{"compound": "F occupying an interstitial site under the N-terminated (10-11) surface of epsilon-TaN", "system": "the most weakly bound atom of an adsorbed layer of 4.8 F atoms/nm² (4 per cell), with the others left on the surface, most stable site up to 2.15 Å deep", "method": "rev-vdW-DF2", "remark": "this method missed its lab check on pure metals; metastable, as a structure with a displaced host atom lies lower", "ΔE relative to on-surface F [eV]": 3.79}